Computed values

Calculations on CeAu2Sn2 (I4/mmm) with HSE06 hybrid DFT (remark: doubtful) yield a D(E) averaged from about 0.2 eV below to about 0.2 eV above E_F of 0.251 states/eV per atom and a highest spin moment of any atom of 1.020 μ_B. With r2SCAN meta-GGA, we obtain for ZrNiCuIn (F-43m) a D(E) averaged from about 0.2 eV below to about 0.2 eV above E_F of 0.404 states/eV per atom and a ⟨v_F⟩ of 4.149 10⁵ m/s. Calculations on Ag2CuIn (P3m1) with DFT (PBEsol) (remark: doubtful) yield a D(E) averaged from about 0.2 eV below to about 0.2 eV above E_F of 0.277 states/eV per atom. Calculations on Hf3GeO (Cmcm) with r2SCAN meta-GGA yield a D(E) averaged from about 0.2 eV below to about 0.2 eV above E_F of 0.271 states/eV per atom. With SG4, we obtain for NiAu2Cu5 (Pmmm) (fixed NiZn2Cu5 cell) a D(E) averaged from about 0.2 eV below to about 0.2 eV above E_F of 0.380 states/eV per atom. With r2SCAN+SOC, we obtain for Os3Si (Fm-3m) a D(E) averaged from about 0.2 eV below to about 0.2 eV above E_F of 1.051 states/eV per atom. Calculations on Rb3CrTe4 (I-43m) (-1.5% (001) biaxial strain) with SOGGA yield a D(E) averaged from about 0.2 eV below to about 0.2 eV above E_F of 0.505 states/eV per atom, an electron spin polarization in an energy window around E_F of 99.80 %, a highest spin moment of any atom of 1.411 μ_B, an elastic strain energy of 1.660 meV per atom and a half-trace of the in-plane stress tensor (compression negative) of -0.462 GPa. With r2SCAN meta-GGA, we obtain for ZnNbF6 (Fm-3m) (-1.5% biaxial strain in the (001) plane) (remark: doubtful: the average over energy may be far from the value at the Fermi level itself, and can even change the other way) a D(E) averaged from about 0.2 eV below to about 0.2 eV above E_F of 1.843 states/eV per atom. Calculations on Ta4VFe5 (P4/mmm) with BEEF-vdW (remark: doubtful) yield a D(E) averaged from about 0.2 eV below to about 0.2 eV above E_F of 0.846 states/eV per atom, an electron spin polarization in an energy window around E_F of 66.80 % and a highest spin moment of any atom of 1.412 μ_B. With r2SCAN meta-GGA, we obtain for NaAlSi (P4/nmm) (+2% (001) biaxial strain) a D(E) averaged from about 0.2 eV below to about 0.2 eV above E_F of 0.127 states/eV per atom, an elastic strain energy of 5.532 meV per atom and a half-trace of the in-plane stress tensor (compression negative) of 2.073 GPa. With r2SCAN meta-GGA, we obtain for Sr2Rh2Pd (Immm) a D(E) averaged from about 0.2 eV below to about 0.2 eV above E_F of 0.673 states/eV per atom. Calculations on In4NPSb2 (R3m) (+1.5% (0001) biaxial strain) with r2SCAN meta-GGA yield a D(E) averaged from about 0.2 eV below to about 0.2 eV above E_F of 0.115 states/eV per atom, an elastic strain energy of 3.309 meV per atom and a half-trace of the in-plane stress tensor (compression negative) of 1.397 GPa. With PBEsol+SOC, we obtain for Cu2NiMoO6 (R3) a D(E) averaged from about 0.2 eV below to about 0.2 eV above E_F of 0.581 states/eV per atom, a highest spin moment of any atom of 1.409 μ_B and a largest orbital moment magnitude on any atom of 0.108 μ_B. With HSE12, we obtain for MgZr2N (C2/m) a D(E) averaged from about 0.2 eV below to about 0.2 eV above E_F of 0.373 states/eV per atom and a ⟨v_F⟩ of 4.816 10⁵ m/s. With DFT (PBEsol), we obtain for Zr2V2CN3 (Cmmm) a D(E) averaged from about 0.2 eV below to about 0.2 eV above E_F of 0.537 states/eV per atom. With HISS, we obtain for ScNb2Al4 (I4/mmm) a D(E) averaged from about 0.2 eV below to about 0.2 eV above E_F of 0.243 states/eV per atom.